We ran GGA-PBEsol on triclinic K₂SnHfSe₄ (P1̄) and found that its configurational energy relative to the ordered P2/m structure containing 46% unlike pairs is 133.9 meV atom⁻¹. We ran HSEsol on triclinic Sr₄As₂ClBr (P1̄) (remark: doubtful: it includes the strain energy of another functional's geometry) and found that its configurational energy relative to the ordered P2/m structure containing 46% unlike pairs is 34.05 meV atom⁻¹.